HSE06 hybrid DFT run on PbBiO2F (No. 11), +1.5% uniaxial strain along [001] finished: calculated minimum direct band gap = 3.398 eV
HISS run on In2SnTe5 (No. 1) finished: calculated minimum direct band gap = 1.630 eV